Q: What does transition-state theory on r2SCAN+rVV10 give for the reaction Si-CH3 + HBr → Si-Br + CH4 of one molecule with one Si-CH3 bond in a-SiC:H with 42 at.% H (modeled as Si40C44H60) (at one 1.89 Å bond picked as typical, with the attacked Si bonded to 4 C, and the leaving C to 3 H and 1 Si at angles of 111°, 111° and 112° to the bond) (remark: not checked against measurements; the glass is a bond-switching model; no tunnelling or back reaction)?
A: The decadic logarithm of the kinetic prefactor in s⁻¹ with the zero-point vibrational term at 25 °C is 13.5, the log10 of the reaction rate constant k in s⁻¹ at 400 °C, starting from the molecular precursor state beside the bond is 7.7, the decadic logarithm of the rate in s⁻¹, normalised per bond, with the dissolved molecules in equilibrium with 1 bar of gas at 400 °C is -6.8, the decadic logarithm of the kinetic prefactor in s⁻¹ with the zero-point vibrational term at 400 °C is 13.4, the log10 of the reaction rate constant k in s⁻¹ at 900 °C, starting from the molecular precursor state beside the bond is 10.1 and the decadic logarithm of the rate in s⁻¹, normalised per bond, with the dissolved molecules in equilibrium with 1 bar of gas at 900 °C is -1.6.

Task: estimate the TASK on r2SCAN geometries result for Zn2SnO4 (P4122) doped with 1.5×10^21 cm^-3 Ce on Zn sites (6.25% substitution) (periodic array of neutral dopants, site beside 4 O, at the undoped r2SCAN lattice, site symmetry 2, no spin-orbit coupling) (remark: the same calculation in HSE06 missed its lab check).
Answer: computed shift in bandgap energy from the undoped to the doped crystal (host-like band edges) 0.110 eV

Q: What does harmonic transition-state theory on RPBE//rev-vdW-DF2 give for the reaction Hf(NH2)CpCl* + H* → Hf(NH2)(Cp)* + HCl* on Hf/N-terminated HfN(100) (remark: freeing the products takes more than this barrier; probably too high; only an estimate, as no saddle converged; a reactant or product has no intact minimum)?
A: The log10 of the forward rate constant in site⁻¹ s⁻¹ at 200 °C and unit coverages is -16.0, the log10 of the forward rate constant in site⁻¹ s⁻¹ at 300 °C and unit coverages is -10.7 and the log10 of the forward rate constant in site⁻¹ s⁻¹ at 400 °C and unit coverages is -7.0.

Task: estimate the DFT-LDA result for wurtzite Al0.67Sc0.33N with 8.33% Ca and 8.33% Si on the cation sublattice (stress-free, one quasi-random Al24Sc16Si4Ca4N48 cell, uniform polarization reversal through the layered hexagonal structure) (remark: not checked against measurements).
Answer: ferroelectric switching barrier 75.2 meV per formula unit, energy of the switched state relative to the initial state, with the dopant sites unchanged 6.6 meV per formula unit and c-axis spontaneous polarization, half the polarization change on switching 105.6 μC/cm²

Q: What does DLPNO-CCSD(T)/CBS//B3LYP-D4 plus ωB97M-V/SMD solvation give for OH⁻-mediated Si–O bond scission in the SiO2 model cluster Si(OSiH3)F2-OSiH3 in water (1 further explicit water, etchant at 1 mol/L, associative path) (remark: this method missed its lab check; the change with temperature is unreliable; with so few waters the barrier may be far off)?
A: The log10(k_Eyring/s⁻¹) per bond at 80 °C with 1 mol/L etchant is 3.4.

Q: What does r²SCAN give for a substitutional N impurity at the P site next to H in an interstitial position in cubic GaP (charge -1)?
A: The Ga Bader charge (mean of 2 atoms, 1.5 Å from defect centre) is 1.04 e, the Ga Bader charge (mean of 2 atoms, 2.9 Å from defect centre) is 0.99 e, the P Bader charge (mean of 4 atoms, 3.2 Å from defect centre) is -0.79 e, the Ga Bader charge (mean of 2 atoms, 3.6 Å from defect centre) is 0.81 e, the P Bader charge (mean of 2 atoms, 3.8 Å from defect centre) is -0.80 e and the QTAIM charge of a single P atom 4.3 Å away from the defect centre is -0.80 e.

Q: What does rev-vdW-DF2 give for the reaction CH3CH2I* → C2H5* + I* on Rh(111) precovered with 1.9 (MeCp) per nm² (1.57 nm² cell) (remark: this method missed its lab check on clean surfaces' barriers; any barrier to entering the layer is left out)?
A: The apparent activation barrier, referenced to the gas-phase reactant is -0.79 eV.

Q: What does r2SCAN on HSE06 geometries give for a substitutional Co impurity at the B site in c-BN (charge 0, spin 1, about Cs symmetry, nucleus: B with 4 N at 1.55 to 1.58 Å, 2.59 Å from the atom with the most spin, mean of 2 alike) (remark: in a test radical the isotropic part was over 25% off the all-electron value)?
A: The isotropic ¹¹B hyperfine coupling constant is 1.67 MHz and the ¹¹B anisotropic hyperfine constant b (A∥ = a + 2b) is 1.20 MHz.

Q: What does HSE give for a vacancy of Ga in zinc-blende GaSb (F-43m) (net spin 1 μB at charge -2 and 0 μB at charge -3) (remark: such energies were too low in their lab check)?
A: The vertical luminescence energy for conduction-band electron capture, initial defect charge -2 is 0.23 eV, the vertical electron photoionization energy of the defect in charge state -3 is 0.38 eV, the E_em for hole capture at q = -3 (vertical, if radiative) is 0.39 eV and the Franck-Condon photoionization energy for hole release from charge -2 is 0.53 eV.

Q: What does HSE give for tetragonal (P42/nmc) Hf0.5Zr0.5O2 with Y on 6.25% of the cation sites and W on 3.12% of the cation sites (stress-free, one quasi-random Zr15Hf14Y2WO64 cell) (remark: not checked against measurements)?
A: The one third of the trace of the optical dielectric tensor is 4.57.

Task: estimate the rev-vdW-DF2//r2SCAN+rVV10 result for Si(OEt)4 adsorbed on bare hexagonal La2O3(0001) (coverage 0.83 per nm², intact) (remark: not checked against measurements).
Answer: adsorption energy (negative if bound) -2.10 eV

Task: estimate the transition-state theory with Eckart tunneling on PW6B95-D3(BJ)//ωB97X-D3(BJ) result for the ligand-exchange pathway from Pt(CH3)F5 + Al(CH3)3 to Pt(CH3)2F4 + Al(CH3)2F in the gas phase (remark: not checked against measurements; in ωB97M-V at 300 °C it's limited by collisions, so only an upper bound; a species has a lower, rearranged form; a lower saddle may exist; needs a change of spin, so may be far slower; overstated, as the saddle lies below the reactants; the pair may be trapped as a complex; a path in another spin may be far faster; strong spin-orbit coupling is left out; a species is a high-lying triplet, not what would really form).
Answer: log10 of the high-pressure-limit rate constant (cm³ molecule⁻¹ s⁻¹) for the triplet pathway at 100 °C -9.5, log10 of the high-pressure-limit rate constant (cm³ molecule⁻¹ s⁻¹) for the triplet pathway at 200 °C -9.5, log10 of the high-pressure-limit rate constant (cm³ molecule⁻¹ s⁻¹) for the triplet pathway at 300 °C -9.4 and log10 of the high-pressure-limit rate constant (cm³ molecule⁻¹ s⁻¹) for the triplet pathway at 400 °C -9.4

Task: estimate the harmonic transition-state theory on optB88-vdW//rev-vdW-DF2 result for the surface reaction ScCl3(ads) → ScCl2(ads) + Cl(ads) on Al/Sc-terminated Al3Sc(111) initially covered with CH3 at 8.6 per nm² (1.16 nm² cell) (remark: the same calculation in rev-vdW-DF2 missed its lab check on clean surfaces' barriers; any barrier to entering the layer is left out; only an estimate, as no saddle converged; may be too fast, as any rise to the separated fragments isn't counted).
Answer: base-10 logarithm of the reaction probability per incident gas molecule at 300 °C, if not blocked by the layer -6.3

Q: What does r2SCAN + Landauer transport give for solute Ni at the Σ11 (113) [1-10] symmetric tilt boundary of a bcc Mo bicrystal (substituting for Mo, 1.01 solute atoms per nm²) (remark: this method missed its lab check on pure metals' clean boundaries; may not be converged)?
A: The change in specific resistance relative to the clean grain boundary is 0.046 fΩ m², the area-specific resistance is 0.903 fΩ m², the R̄ is 52.4 % and the Landauer conductance per unit area is 0.5801 ×10¹⁵ S/m².

Q: What does binary-encounter-Bethe (BEB) theory on G0W0 levels//ωB97X-D3(BJ) give for gaseous Sb(SiH3)3 (name: tris(silyl)antimony) (remark: this method missed its lab check)?
A: The maximum of the total ionization cross section σ_ion(E) for electron collisions is 19.7 Å².

Task: estimate the r²SCAN result for an O atom (bonded to 4 Zn; 3.35 Å from the defect) at an O vacancy with one H 2.1 Å away (charge -1; as H on metal; the missing O was bonded to 1 Ga and 2 Zn; the metals nearest to the vacant site are Ga at 1.4 Å, Zn at 1.7 Å, Zn at 1.7 Å, Zn at 2.9 Å and Ga at 3.2 Å) in amorphous ternary oxide containing gallium and zinc in a mole ratio of 1 to 5 (remark: not checked against measurements; a learned potential made the glass; metals trap two of the electrons, and in HSE06 such forms are almost never as stable as charge +1; without the cell's charged background, about 0.2 eV higher per unit of positive charge; with the core hole its sign may differ).
Answer: O 1s binding energy shift without final-state effects, relative to the O average in the defect-free film -0.65 eV and initial-state O 1s core-level binding energy shift relative to the same atom in the defect-free structure -0.08 eV

Q: What does r²SCAN give for near-interface O vacancy in Al2O3/Al0.25Ga0.75N(0001) (4.8 Å into the amorphous Al2O3 from interface 1, the Ga face, (0001), of Al0.25Ga0.75N against Al2O3, total charge 0, reaction: the O vacancy + H2 → 2 H on its cations) (remark: one path at one site in one model; the products have a lower arrangement; only H's modes are counted; not checked against measurements)?
A: The zero-point energy correction to the forward activation energy, with hydrogen is -0.125 eV, the change in forward barrier height due to zero-point energy, deuterated is -0.088 eV, the ΔZPE of the reverse barrier with hydrogen is -0.073 eV, the ZPE correction to the reverse activation energy (D) is -0.051 eV, the ZPE(final state) − ZPE(initial state), H isotope is -0.052 eV and the ΔE_ZPE (reaction, D) is -0.037 eV.

Task: estimate the HSE result for a substitutional Hf impurity at the Si site next to a substitutional Mg impurity at the Si site in low quartz (SiO2) (charge -1, spin 1/2, about C1 symmetry, nucleus: Mg with 4 O at 1.83 to 2.03 Å, part of the defect, 2.03 Å from the atom with the most spin) (remark: HSE06, which gave the structure, may spread the hole too far; the isotropic part lacks core polarization).
Answer: smallest-magnitude principal value of the ²⁵Mg hyperfine tensor 3.01 MHz, principal value of A(²⁵Mg) with the second-largest magnitude 3.73 MHz and ²⁵Mg HFC principal component A_ii (largest in magnitude) 3.89 MHz

Q: What does r²SCAN give for an O atom (bonded to 1 In and 3 Ga; to 1 In and 2 Ga without the defect; 2.59 Å from the defect) at interstitial H (charge -1; as H on metal; nearest metals Ga at 1.9 Å, Ga at 2.0 Å, In at 2.0 Å, Zn at 2.6 Å and In at 3.3 Å) in non-crystalline In–Ga–Zn oxide with [In]:[Ga]:[Zn] = 2:3:1 (remark: such values missed their lab check; a learned potential made the glass; usually not the lowest form at this charge)?
A: The ¹⁷O quadrupolar coupling constant C_Q is -3.34 MHz and the quadrupolar asymmetry is 0.51.

Task: estimate the HSE06 on r2SCAN geometries result for an O atom (bonded to 3 Ga; 2.53 Å from the defect) at an O vacancy holding two H (charge +2; as one H on metal and a hydroxyl; the missing O was bonded to 2 Ga and 1 Zn; nearest metals Ga at 1.9 Å, Ga at 2.2 Å, Zn at 2.6 Å, Ga at 3.0 Å and Ga at 3.6 Å) in non-crystalline In–Ga–Zn oxide with [In]:[Ga]:[Zn] = 1:4:1 (remark: such values missed their lab check; a learned potential made the glass).
Answer: ¹⁷O quadrupolar coupling constant C_Q 6.22 MHz

Q: What does optB88-vdW on rev-vdW-DF2 geometries give for an ordered monolayer of the silanetriol C10H7F17O3Si (O-H* + R-Si(OH)3 → O-Si(OH)2R* + H2O, R = 1H,1H,2H,2H-perfluorodecyl) on 4H-SiC(0001), with one OH on each top Si atom (2.44 molecules per nm², 1 per cell) (remark: not checked against measurements; on the hexagonally stacked one of this polytype's two terraces; the silanes aren't cross-linked)?
A: The energy of reaction per attached molecule starting from the unfunctionalised substrate and the gas (negative if downhill) is -1.91 eV.

Q: What does RPBE on rescaled r2SCAN geometries give for a suspended (112)-oriented film, 1.75 nm in thickness, of tetragonal NbP (I41md, tetragonal) (16 atomic layers, unlike faces with the top one Nb-terminated) (remark: functionals differ widely on its moments)?
A: The largest local magnetic moment on any atom is 0.00 μB.

Task: estimate the ωB97M-V/SMD//B3LYP-D4 result for the aqueous cleavage of the Ge-Ge bond of GeH2-Ge on an edge of a ten-atom cage cut from germanium and capped with H, as on a (100) face (a cluster model of germanium) by HF (3 further explicit waters, etchant at 1 mol/L, direct path with no adduct) (remark: this method missed its lab check).
Answer: electronic energy of the entrance-channel complex relative to the separated-reactant asymptote -26.1 kJ mol⁻¹, electronic energy of the transition state relative to the separated reactants (Ge-F forms, Ge-Ge breaks and 4 H transfers) 119.9 kJ/mol and E_el(product complex) − E_el(separated reactants) -4.2 kJ mol⁻¹

Task: estimate the binary-encounter-Bethe (BEB) theory on G0W0 levels//ωB97X-D3(BJ) result for gaseous Al(iPr)Cl2 (name: dichloro(isopropyl)aluminium) (remark: not checked against measurements).
Answer: ionization rate constant K_iz for Maxwellian electrons at T_e = 2 eV 3.2e-16 m³/s, ionization rate constant K_iz for Maxwellian electrons at T_e = 3 eV 3.1e-15 m³/s, ionization rate constant K_iz for Maxwellian electrons at T_e = 5 eV 2.3e-14 m³/s and ionization rate constant K_iz for Maxwellian electrons at T_e = 10 eV 1.3e-13 m³/s